Computed values

* LaMnGe (space group #129), Sn substitutional on Ge, 1 of 8 replaced: LDA DOS near EF (about ±0.4 eV) 0.965 states/eV per atom, electron spin polarization in an energy window around EF -25.55 %, net spin magnetisation per cell 29.49 μB, maximum local spin moment 3.945 μB
* Ni₅Cu₂Ga (space group #139), neutral vacant Ni site (next to 4 Ga and 8 Ni), 32-atom simulation cell: N12 DOS near EF (about ±0.4 eV) 1.114 states/eV per atom, electron spin polarization in an energy window around EF -7.52 %, net spin magnetisation per cell 1.437 μB, maximum local spin moment 0.139 μB
* MgPt₃ (space group #65), neutral antisite Mg on the Pt sublattice (next to 2 Mg and 10 Pt), 32-atom simulation cell: optB88-vdW DOS near EF (about ±0.4 eV) 0.617 states/eV per atom
* Hf₂GaN (space group #194), neutral native Ga interstitial, 32-atom simulation cell: PBEsol DOS near EF (about ±0.4 eV) 0.324 states/eV per atom
* PtCu3Zn4 (space group Pmma): AM05 DOS near EF (about ±0.4 eV) 0.291 states/eV per atom
* Ti5Ir6Zn (space group Immm): PBEsol DOS near EF (about ±0.4 eV) 0.684 states/eV per atom, shear modulus (VRH average) 95.16 GPa, Hill Young's modulus EH 252.8 GPa, Voigt-Reuss-Hill Poisson ratio ν_VRH 0.328, polycrystalline longitudinal elastic wave velocity vl 5.153 km s⁻¹, transverse elastic wave velocity in the polycrystal 2.605 km s⁻¹
* Ru₂CoAl₃ (space group #129), neutral C interstitial, 24-atom simulation cell: PBEsol DOS near EF (about ±0.4 eV) 0.448 states/eV per atom
* SrMgPdSi₂ (space group #119), Pt substitutional on Pd, 1 of 5 replaced: LDA DOS near EF (about ±0.4 eV) 0.354 states/eV per atom
* ScHfIrRh (space group F-43m), neutral Ir-on-Hf antisite, 32-atom cell: MS1 DOS near EF (about ±0.4 eV) 0.578 states/eV per atom
* Au₃Cu₅Sn₈ (space group #156), neutral vacant Au site (site 1 of 3), 48-atom simulation cell: HSE06 DOS near EF (about ±0.4 eV) 0.302 states/eV per atom
* Ca₅Al₄ (space group #12), Sn substitutional on Al (next to 1 Al), 1 of 16 replaced: LDA DOS near EF (about ±0.4 eV) 0.730 states/eV per atom
* La₄GaSn₃ (space group #25), Zn substitutional on Sn (site 2 of 3), 1 of 12 replaced: PBEsol DOS near EF (about ±0.4 eV) 0.943 states/eV per atom
* Hf₄NbZn₅ (space group #123), neutral antisite Nb on the Zn sublattice (site 2 of 3), 40-atom simulation cell: PBEsol DOS near EF (about ±0.4 eV) 0.571 states/eV per atom
* Y₂FeAl₄Ge₂ (space group #139), neutral vacant Y site, 36-atom simulation cell: r²SCAN DOS near EF (about ±0.4 eV) 0.416 states/eV per atom
* Ca₂MgNi₂ (space group #12): AM05 DOS near EF (about ±0.4 eV) 0.494 states/eV per atom
* Ca₃LaY₄C₁₆ (space group #107): r²SCAN DOS near EF (about ±0.4 eV) 0.203 states/eV per atom, energy of mixing ΔE_mix (reference states: LaYC₄ and CaYC₄, both in space group P4/nmm) 2.393 meV/atom
* TiPdNiAl (space group F-43m), neutral Ti-on-Ni antisite, 32-atom cell: mBEEF DOS near EF (about ±0.4 eV) 0.658 states/eV per atom, electron spin polarization in an energy window around EF -4.16 %, net spin magnetisation per cell 4.635 μB, maximum local spin moment 1.409 μB
* Pt7Ge (space group Fm-3m), neutral Ge vacancy, 32-atom cell: LDA DOS near EF (about ±0.4 eV) 1.034 states/eV per atom
* HfRuRhIn (space group #216), neutral antisite Rh on the Hf sublattice, 32-atom simulation cell: LDA (remark: doubtful: the average over energy may be far from the value at the Fermi level itself, and can even change the other way) DOS near EF (about ±0.4 eV) 0.368 states/eV per atom
* La2Cr2C3 (space group C2/m): PBEsol DOS near EF (about ±0.4 eV) 0.656 states/eV per atom
* Ta₈VCr₃Fe₄ (space group #123): PBEsol DOS near EF (about ±0.4 eV) 0.757 states/eV per atom, electron spin polarization in an energy window around EF 7.23 %, maximum local spin moment 0.487 μB, energy of mixing ΔE_mix (reference states: Ta₂CrFe and Ta₂VFe, both in space group Pm-3m) 6.003 meV/atom
* Nb₅C₄N (space group #166), neutral vacant C site (site 2 of 2), 40-atom simulation cell: r²SCAN DOS near EF (about ±0.4 eV) 0.376 states/eV per atom
* orthorhombic lanthanum titanium trioxide (space group #62), F substitutional on O (5-fold site), 4.17% F doping: LDA DOS near EF (about ±0.4 eV) 0.473 states/eV per atom
* PtAu₅Sn₆Sb₆ (space group #1), distant dopant pair: r²SCAN+rVV10 (remark: doubtful) DOS near EF (about ±0.4 eV) 0.459 states/eV per atom
* ZrAuGa (space group #156), neutral antisite Au on the Zr sublattice, 54-atom simulation cell: r²SCAN DOS near EF (about ±0.4 eV) 0.333 states/eV per atom
* Ba₂Pt₅Ga₄ (space group #69), neutral vacant Ba site, 33-atom simulation cell: HSE06 DOS near EF (about ±0.4 eV) 0.291 states/eV per atom
* TaSnSSe₃ (space group #156): LDA DOS near EF (about ±0.4 eV) 0.358 states/eV per atom
* TaMo₃S₇Te (space group #156), Sb substitutional on S (site 1 of 7), 1 of 28 replaced: r²SCAN+D3(BJ)-ATM DOS near EF (about ±0.4 eV) 0.183 states/eV per atom
* BaCuZnAl (space group #160): optB88-vdW DOS near EF (about ±0.4 eV) 0.562 states/eV per atom
* Zr₆BI₁₂ (space group #148), Nb substitutional on Zr, 1 of 12 replaced: r²SCAN (remark: doubtful: the average over energy may be far from the value at the Fermi level itself, and can even change the other way) DOS near EF (about ±0.4 eV) 0.223 states/eV per atom
* Ta₃MoAsP₃ (space group #38), vanadium substitutional on Mo, 25% V doping: r²SCAN DOS near EF (about ±0.4 eV) 0.304 states/eV per atom
* Yb₂Ni₁₂P₇ (space group #174): r²SCAN (remark: doubtful: the average over energy may be far from the value at the Fermi level itself, and can even change the other way) DOS near EF (about ±0.4 eV) 1.145 states/eV per atom